Simulation summary

With r2SCAN+rVV10, we obtain for the reaction O-SiHMe(OEt)* + H2O → O-SiHMe(OH)* + EtOH (co-reactant's ligand exchange; following O-H* + SiHMe(OEt)2 → O-SiHMe(OEt)* + EtOH; the grafted Si is bonded to one O of the surface) on SiO$_2$(101) (α-cristobalite, 4.9 single silanols/nm²) (computational cell spanning 1.63 nm^2) a pre-reaction HOMO level of the slab relative to E$_{vac}$ of -7.19 eV, a position of the initial slab's lowest empty electronic state relative to E$_{vac}$ of -1.14 eV and a change in outward dipole moment per cell from the initial surface to the transition state of -0.10 e Å.